Simulation summary

We ran r2SCAN+rVV10 on the reaction O-WF5* + GeH4 → O-WHF4* + GeH3F (ligand swap with a co-reactant; following O-H* + WF6 → O-WF5* + HF; the grafted W is bonded to one O of the surface) on α-cristobalite SiO2(101) with 4.9 single silanols per nm² (1.63 nm² cell) and found that its d(W–H) at the TS (bond formed) is 1.78 Å, its d(Ge–F) at the TS (bond formed) is 2.06 Å, its TS bond length of the H–Ge bond that is cleaved is 1.79 Å, its TS bond length of the W–F bond that is cleaved is 2.07 Å and its lower bound on ν‡ (imaginary mode, absolute value) is 233 cm^-1.